First-principles data

Formula & Case & Theory & Remark & Initial-state average ICOHP of the back bonds to Si left unbroken, for surface Si that gains 1 added H neighbors [eV] & avg. ICOHP (Si–Si back bonds, intact), after modification, surface Si bound to 1 added H [eV] \\
\hline
(2×1) Si(100) with H on every dimer atom, one each, plus 5.1 adsorbed HF per nm² & lateral cell area of 1.18 nm² & r2SCAN+rVV10 & a rebuilt layer, which a real surface needn't reach; from a provisional projection & -5.39 & -5.47 \\